H interstitial near the amorphous Al2O3/amorphous InGa3Zn2O8 interface, 4.0 Å inside a-InGa3Zn2O8 from interface 1, coordinated by 1 O (q = +1) or by 1 Ga and 1 Zn (q = -1) by TASK (remark: one site in one model; one charge is only metastable; includes a wider rearrangement of the stack; the same calculation in HSE06 missed its lab check) → transition level above valence band of amorphous InGa3Zn2O8 (+1/0) 5.25 eV